{"formula": "Nb₃Pt contact on gallium phosphide (110)", "xc": "r2SCAN with HSE06 band edges", "remark": "this method failed its lab check", "electron barrier [eV]": 1.21, "hole barrier [eV]": 1.03}
{"formula": "HfGa2 on 3C-SiC(001)", "xc": "r2SCAN with HSE06 band edges", "remark": "this method failed its lab check", "electron barrier [eV]": 0.50, "hole barrier [eV]": 1.73}